Q: What does PBEsol give for RuNiSi4 (R-3m, rhombohedral) (P = 3 GPa)?
A: The atomic volume is 13.7 Å3/atom.